Compound, Symmetry, Theory, Result
NbCs₂At₂Br₄, I4/mmm, r2SCAN+rVV10, d_NN(Nb–Br) 2.58 Å; d_NN(Nb–At) 2.92 Å; d_NN(Cs–Br) 3.92 Å
Ca₃NS, C2/c, r2SCAN, d_NN(Ca–N) 2.40 Å; d_NN(Ca–S) 2.71 Å
Na4Pu3TiS8, C2/m, r2SCAN, d_NN(Ti–S) 2.59 Å; d_NN(Pu–S) 2.77 Å; d_NN(Na–S) 2.88 Å
CoBa₂SbO₆, C2/m, r2SCAN+U, d_NN(Co–O) 1.90 Å; d_NN(Sb–O) 1.95 Å; d_NN(Ba–O) 2.84 Å
U₂AgLi₆N₆, P-31c, r2SCAN, d_NN(Li–N) 1.99 Å; d_NN(U–N) 2.23 Å; d_NN(Ag–N) 2.56 Å
Rb6Cl5, C2/m, r2SCAN+rVV10, d_NN(Rb–Cl) 3.27 Å
BiP₄O₁₂, C2/c, r2SCAN, d_NN(P–O) 1.48 Å; d_NN(Bi–O) 2.31 Å
CaBiB₂O₆, R-3, r2SCAN, d_NN(B–O) 1.38 Å; d_NN(Bi–O) 2.26 Å; d_NN(Ca–O) 2.36 Å
CoFr₂Cl₅, I4mm, r2SCAN+U+rVV10, d_NN(Co–Cl) 2.26 Å; d_NN(Fr–Cl) 3.61 Å
VFeSe₃, P2₁, r2SCAN+rVV10, d_NN(Fe–Se) 2.34 Å; d_NN(V–Se) 2.46 Å
IrSrBa, P2₁/m, r2SCAN+rVV10, shortest Ir–Ir distance 2.43 Å; d_NN(Sr–Ir) 3.03 Å; d_NN(Ba–Ir) 3.09 Å
AlCoTi₂, I4/mmm, r2SCAN, d_NN(Co–Al) 2.51 Å; d_NN(Ti–Co) 2.52 Å; shortest Ti–Ti distance 2.86 Å
TbBr, R-3m, r2SCAN+rVV10, d_NN(Tb–Br) 2.90 Å
CoK₂Te₃O₁₂, R-3m, r2SCAN, d_NN(Co–O) 1.86 Å; d_NN(Te–O) 1.88 Å; d_NN(K–O) 2.96 Å
U₂KCs₂S₇, Cmcm, r2SCAN+rVV10, d_NN(U–S) 2.44 Å; d_NN(Cs–S) 3.53 Å; d_NN(K–S) 3.59 Å
UK₅O₆, C2/m, r2SCAN, d_NN(U–O) 2.05 Å; d_NN(K–O) 2.64 Å
OsFe₂Cl₈, P-1, r2SCAN+U+rVV10, d_NN(Os–Cl) 2.30 Å; d_NN(Fe–Cl) 2.33 Å
KCoSe₂O₈, P-3, r2SCAN+U, d_NN(Se–O) 1.62 Å; d_NN(Co–O) 1.91 Å; d_NN(K–O) 2.92 Å
CsTeF6, R-3m, r2SCAN, d_NN(Te–F) 1.96 Å; d_NN(Cs–F) 3.12 Å
Ni3Mn2V(PO4)6, P1, r2SCAN+U, d_NN(P–O) 1.48 Å; d_NN(V–O) 1.76 Å; d_NN(Ni–O) 1.89 Å; d_NN(Mn–O) 1.97 Å
UCsS₂, R-3m, r2SCAN+rVV10, d_NN(U–S) 2.83 Å; d_NN(Cs–S) 3.48 Å
ReLa₆Cl₁₀, P1, r2SCAN+rVV10, d_NN(La–Re) 2.56 Å; d_NN(La–Cl) 2.86 Å
NpBi₃Li₃S₈, R-3m, r2SCAN, d_NN(Np–S) 2.70 Å; d_NN(Li–S) 2.75 Å; d_NN(Bi–S) 2.83 Å
CoVSi, Pnma, r2SCAN, d_NN(Co–Si) 2.23 Å; d_NN(V–Si) 2.51 Å
Ca₄Sr₇Ba, Cm, r2SCAN, shortest Ca–Ca distance 3.98 Å; shortest Ba–Ba distance 4.04 Å
FrMn(O2)Cl3, Pcca, r2SCAN+U+rVV10, shortest O–O distance 1.28 Å; d_NN(Mn–O) 2.03 Å; d_NN(Mn–Cl) 2.28 Å; d_NN(Fr–O) 3.36 Å
Sr₅P₂, C2/c, r2SCAN+rVV10, d_NN(Sr–P) 3.07 Å
ReRb₆P₄, P6₃mc, r2SCAN+rVV10, d_NN(Re–P) 2.26 Å; d_NN(Rb–P) 3.38 Å
Y4Cu3Al, Pmm2, r2SCAN, shortest Cu–Cu distance 2.61 Å; d_NN(Cu–Al) 2.64 Å; d_NN(Y–Cu) 2.86 Å
Mn₅CaO₇, P2₁/m, r2SCAN+U, d_NN(Mn–O) 1.89 Å; d_NN(Ca–O) 2.21 Å
ZnLa₄N₂, Cmcm, r2SCAN, d_NN(La–N) 2.54 Å; d_NN(La–Zn) 3.02 Å
GaSr₂, Cmcm, r2SCAN, shortest Ga–Ga distance 2.61 Å; d_NN(Sr–Ga) 3.34 Å